Computed values

Q: What does r2SCAN give for an O vacancy holding one H in amorphous In-Y oxide (In:Y = 5:1) (charge 0, with H bonded to In at 1.87 Å, In at 1.97 Å, Y at 2.65 Å, and 2.44 Å from the nearest O) (remark: a learned potential made the glass)?
A: The net Bader charge of H is -0.46 e.